Simulation summary

CaGe2O5 in P-1; r2SCAN; enthalpy of formation -2.32 eV/atom
ScRu₂As₂ in I4/mmm, no. 139; r2SCAN; enthalpy of formation -0.64 eV/atom